Crystal & Space group & Case & Method & Result \\
\hline
Fe$_2$GeTi & Fm$\bar{3}$m & fixed HfFe$_2$Ge cell & GGA-PBEsol & largest spin moment on one atom 0.000 μB \\
HfZrRuNi & P4mm & - & SevenNet-l3i5 (machine-learned potential) & elastic constant C44 28.12 GPa; Poisson's ratio (Hill average) 0.415; longitudinal speed of sound in a polycrystal 4.513 km/s; transverse speed of sound in a polycrystal 1.723 km/s; elastic Debye temperature 225.7 K \\